DFT results

Compound  System  Method  Remark  Shortest interfacial Co-Pt bond, adsorbate Co to substrate Pt [Å]  Shortest interfacial C-Pt bond, adsorbate C to substrate Pt [Å]  Largest-magnitude change in Co-C bond length on adsorption (signed) [Å]  Maximum adsorption-induced C–C bond length change [Å]  Largest-magnitude change in C-H bond length on adsorption (signed) [Å]
CoCp2 adsorbed on bare Pt(111)  non-dissociative adsorption, θ = 0.94 nm⁻²  r2SCAN+rVV10  partly dissociated, with a bond stretched by over 18%  2.41  2.07  1.467  0.091  0.019